DFT results

[SevenNet-0 (machine-learned potential)] Ga5Al2P3Sb4 [R3m, No. 160]: shear modulus (VRH average) = 16.99 GPa, modulus of elasticity (Hill average) = 45.46 GPa, elastic stiffness c11 = 73.25 GPa, elastic stiffness c12 = 34.01 GPa, elastic stiffness c13 = 29.77 GPa, elastic stiffness c33 = 87.60 GPa
[OFR2] HfZrSn2As2 [P4mm, No. 99]: density of states within about 0.4 eV of the Fermi energy = 0.439 states/eV per atom